Crystal, Space group, Case, expt., Functional, Result
TiTaCu, P4/nmm, -, -, DFT-r2SCAN, density 10.46 g/cm³; energy above competing phases 37 meV/atom; cohesive energy 5.57 eV/atom; states at Fermi level 0.89 per eV per atom
(111)-oriented aluminium surface, -, -, Al (Fm-3m): mean surface energy 0.98 J/m² (solid-vapor surface), DFT-r2SCAN, surface energy 0.9 J/m²
N5 Sc4 Zr1, "Immm, orthorhombic", -, -, RPBE, adsorption energy of N by RPBE 0.98 eV
ordered Mg0.5Zn0.5Te0.5Se0.5, "R3m, rhombohedral", -, -, DFT-r2SCAN, volume 28 Å³ per atom
WHg7As16, P1, -, -, DFT-HSE06, calculated band gap 0.0 eV
(100)-oriented Ge2 Sb2 Sc5 surface, "Cmce, orthorhombic", -, -, RPBE, adsorption energy of O by RPBE -2.319 eV
Hf5 N3 Sc1, "C2/m, monoclinic", "neutral N vacancy (V_{N}), in the nitrogen-rich limit", -, DFT-r2SCAN, defect formation energy 4.2 eV
digallium tritelluride, "Imm2, orthorhombic", -, "Ga2Te3 (sphalerite, F-43m): band gap 1.35 eV (298 K)", r2SCAN+rVV10, calculated band gap 0.5 eV